DFT results

The reaction GeH4(g) + Cl* → H* + GeH3Cl(g) (exchange with a surface group; the two bonds swap partners) at a surface Si atom on Cl-covered Si(001)-2×1, strained by +1.5% in its plane (2.44 nm² cell) was studied in transition-state theory on ωB97M-V//r²SCAN+rVV10 with a CCSD(T) cluster correction (remark: not checked against measurements), where its decadic logarithm of the rate per available site in 1/s, from the gas phase over the barrier, at 1 Torr and 400 °C equals -9.2, its decadic logarithm of the rate per available site in 1/s, from the gas phase over the barrier, at 1 Torr and 600 °C equals -6.3, its decadic logarithm of the rate per available site in 1/s, from the gas phase over the barrier, at 1 Torr and 800 °C equals -4.5 and its decadic logarithm of the rate per available site in 1/s, from the gas phase over the barrier, at 1 Torr and 1000 °C equals -3.2.